Calculated properties

When a T-phase (P42/nmc) HfO2 (101) film with 5 layers of metal ions and vacuum on both sides (3.6 × 3.6 × 5.2 Å cell setting, surface peroxide formed by adding 1 O per face per 45 Å² cell) is calculated with one-shot HSE06 on r2SCAN+rVV10 orbitals and geometries (remark: not checked against measurements), the specific surface energy (mean of both faces, relative to the crystal and free O2 at 0 K) is 1.19 J/m^2, the formation energy relative to monoclinic P21/c bulk and gas-phase O2 at 0 K is 488.4 meV per cation, the energy of the uncleaved crystal above the bulk monoclinic phase (space group P21/c) is 155.5 meV per cation, the adsorption energy per O atom as peroxide, relative to the bare film and O2 (negative if favorable) is -0.027 eV and the change in ionization potential relative to the bare film (from the bulk VBM, averaged over both surfaces) is 0.60 eV.

When a T-phase (P42/nmc) Hf0.5Zr0.5O2 (110) film with 6 layers of metal ions and vacuum on both sides (cations ordered in alternating Hf and Zr planes, 2 H2O added to each face of the 26 Å² surface cell, Miller indices for a 3.6 × 3.6 × 5.2 Å cell) is calculated with one-shot HSE06 on r2SCAN+rVV10 orbitals and geometries (remark: the same calculation in r2SCAN+rVV10 missed its lab check; it may have no barrier to the lower form; only metastable), the specific surface energy (mean of both faces, relative to the crystal and free H2O at 0 K) is -0.12 J/m^2 and the integral adsorption energy per H2O, starting from the uncovered film (negative for exothermic uptake) is -1.586 eV.

When a freestanding ZrO2 membrane with (011) faces and 5 cation layers, derived from the antipolar orthorhombic Pbca polymorph (indices defined for lattice constants 10.1, 5.3, 5.1 Å, nothing adsorbed) is calculated with LDA on r2SCAN+rVV10 geometries (remark: not checked against measurements), the specific surface energy (mean of both faces) is 1.86 J/m^2, the excess energy over the monoclinic bulk crystal (space group P21/c) is 884.2 meV per cation, the energy of the uncleaved crystal above the bulk monoclinic phase (space group P21/c) is 26.4 meV per cation and the magnitude of the vacuum-level offset between the two faces is 0.01 eV.